{"formula": "Sc3Hf3MnTe2", "sg": "P-62m", "xc": "rVV10", "average volume per atom [A^3/atom]": 21.7}
{"formula": "BiSbSe2Te", "sg": "R3m", "xc": "rev-vdW-DF2", "average volume per atom [A^3/atom]": 29.8}
{"formula": "La2NiS", "sg": "Cmcm", "xc": "SevenNet-0 (machine-learned potential)", "average volume per atom [A^3/atom]": 25.2}
{"formula": "Ag4GeSb3", "sg": "Pm-3m", "xc": "PET-OMat-S (machine-learned potential)", "average volume per atom [A^3/atom]": 23.4}
{"formula": "Sn2Ge5Se5Te2", "sg": "Imm2", "xc": "DFT-PBEsol", "average volume per atom [A^3/atom]": 24.5}
{"formula": "Cs2AgAuCl2F4", "sg": "Fmmm", "xc": "DFT-PBEsol", "average volume per atom [A^3/atom]": 22.7}
{"formula": "CaCu2Si", "sg": "R-3m", "xc": "DFT (r2SCAN)", "average volume per atom [A^3/atom]": 17.9}
{"formula": "YScRh2Te2", "sg": "P-4m2", "xc": "MACE-MPA-0+D3(BJ) (machine-learned potential)", "average volume per atom [A^3/atom]": 21.3}
{"formula": "Hf3Ir", "sg": "Pm-3n", "xc": "PET-MAD-S 1.6 (machine-learned potential)", "average volume per atom [A^3/atom]": 19.2}
{"formula": "ZrSnSe4", "sg": "P2_1/m", "xc": "HSE06+D3", "average volume per atom [A^3/atom]": 26.5}
{"formula": "Co4Cu5AgAl4", "sg": "P-1", "xc": "MACE-MPA-0 (machine-learned potential)", "average volume per atom [A^3/atom]": 12.5}
{"formula": "CsNa2CuO2", "sg": "Fmmm", "xc": "MACE-MPA-0+D3(BJ) (machine-learned potential)", "average volume per atom [A^3/atom]": 17.5}
{"formula": "ZrMoSi", "sg": "Fmmm", "xc": "PET-MAD-S 1.6 (machine-learned potential)", "average volume per atom [A^3/atom]": 17.1}
{"formula": "Ti3TaN", "sg": "Pm-3m", "xc": "r2SCAN+SOC", "average volume per atom [A^3/atom]": 14.4}
{"formula": "BaPb4Te2S3", "sg": "Imm2", "xc": "PET-OMat-S (machine-learned potential)", "average volume per atom [A^3/atom]": 31.8}
{"formula": "Ta3V2S8", "sg": "C2/m", "xc": "DFT-PBEsol", "average volume per atom [A^3/atom]": 17.2}
{"formula": "tetragonal perovskite cesium strontium chloride", "xc": "MS1", "average volume per atom [A^3/atom]": 36.6}
{"formula": "FePtPdNi", "sg": "I-4m2", "xc": "EAM (force field)", "average volume per atom [A^3/atom]": 12.9}
{"formula": "La3RhC4", "sg": "P-1", "xc": "MACE-MPA-0 (machine-learned potential)", "average volume per atom [A^3/atom]": 17.9}
{"formula": "CaMgAu2", "sg": "R-3m", "xc": "PET-MAD-S 1.6 (machine-learned potential)", "average volume per atom [A^3/atom]": 22.0}
{"formula": "Co3Ni", "sg": "Pm-3m", "xc": "DFT-PBEsol", "average volume per atom [A^3/atom]": 10.4}
{"formula": "Nb2Mo3Se10", "sg": "Cm", "xc": "rVV10", "average volume per atom [A^3/atom]": 21.8}
{"formula": "TiTaFeCo", "sg": "F-43m", "xc": "DFT (r2SCAN)", "average volume per atom [A^3/atom]": 13.8}
{"formula": "Y4AlSe2", "sg": "Cmcm", "xc": "DFT (r2SCAN)", "average volume per atom [A^3/atom]": 26.4}